Q: What does r2SCAN with HSE06 band edges give for ZrRh3 on GaN(10-10) (remark: this method failed its lab check)?
A: The n-type SBH is 1.21 eV and the p-type SBH is 1.95 eV.